DFT results

Compound	Space group	Theory	Remark	ΔH$_f$ [eV per atom]	lab value
In$_4$GaAlAs$_6$	P3m1, no. 156	DFT (PBEsol)	-	-0.2	-
Cr3Ge	Pm-3n	DFT (PBEsol)	-	-0.2	-
Hg₂AsBr	R3m, rhombohedral	SevenNet-0 (machine-learned potential)	-	-0.2	-
CoGe (cobalt monogermanide)	P6$_3$/mmc, no. 194	PET-OMat-S (machine-learned potential)	-	-0.2	-
MgMn$_4$O$_8$	F-43m, no. 216	revPBE	doubtful: it includes the strain energy of another functional's geometry	-1.7	-
ZrHf2MoSi8	C222	WC	doubtful: it includes the strain energy of another functional's geometry	-0.6	-
ZnGeO2	P4mm	rev-vdW-DF2	-	-1.1	-
BaCa$_2$Bi$_2$	P-3m1, no. 164	DFT (LDA)	-	-1.0	-
ordered In$_{0.4}$Ga$_{0.2}$Al$_{0.4}$P	Cm, no. 8	DFT (PBE)	-	-0.4	-
CaPrV$_2$O$_6$	Pmn2$_1$, no. 31	PBE+U	-	-3.1	-
La$_2$ScAlO$_6$	Fm-3m, no. 225	SevenNet-l3i5 (machine-learned potential)	-	-3.3	-
SrMgOTe	Cmcm	DFT (PBE)	-	-1.9	-
LiOH	P4/nmm	PBE+D3(BJ)	-	-1.6	formation enthalpy -487.23 kJ/mol (298 K)
ordered NbWSe$_{2.5}$Te$_{1.5}$	P3m1, no. 156	rev-vdW-DF2	-	-0.5	-
Mg$_3$S$_2$Se	I-4m2, no. 119	PET-OMat-S (machine-learned potential)	-	-1.4	-
GaNbO4	Pmc21	SevenNet-0 (machine-learned potential)	-	-2.1	-
ordered Mg$_{0.5}$Hg$_{0.25}$Zn$_{0.25}$S	P4mm, no. 99	PBE+D3	doubtful: it includes the strain energy of another functional's geometry	-0.9	-
Mn$_2$FeCuSb$_2$	R3m, no. 160	DFT (PBE)	-	0.1	-
ordered Mg$_{0.5}$Zn$_{0.5}$O	Pmn2$_1$, no. 31	DFT (PBE)	-	-2.0	-
CuScO2	P-6m2	MACE-MPA-0 (machine-learned potential)	-	-2.2	-
Cr$_2$CoGa	Fm-3m, no. 225	DFT (PBE)	-	0.2	-
NbCuCo2	P4/mmm	DFT (PBE)	-	-0.1	-
TiWGa6	C2/m	DFT (LDA)	doubtful: it includes the strain energy of another functional's geometry	-0.2	-
matlockite (PbFCl)	-	revPBE+D3(BJ)	-	-2.0	formation enthalpy -534.7 kJ/mol (298 K)
MoReSe$_4$	Cm, no. 8	DFT (LDA)	doubtful: it includes the strain energy of another functional's geometry	-0.4	-
SnSi$_2$CO$_8$	C2, no. 5	rSCAN	doubtful: it includes the strain energy of another functional's geometry	-2.0	-
Th3P4-type hafnium(IV) nitride	-	DFT (r2SCAN)	-	-1.9	-
MoReS$_3$Se	P3m1, no. 156	DFT (LDA)	doubtful: it includes the strain energy of another functional's geometry	-0.7	-
AuCuSnSb	P3m1, no. 156	DFT (r2SCAN)	-	-0.1	-
ordered In$_{1.5}$Al$_{0.5}$O$_3$	R3, no. 146	DFT (r2SCAN)	-	-2.2	-
Li2CuAs	Fm-3m	DFT (LDA)	-	-0.4	-
ordered Pt$_5$Ga$_{0.5}$Al$_{0.5}$P	Pmmm, no. 47	SevenNet-0 (machine-learned potential)	-	-0.5	-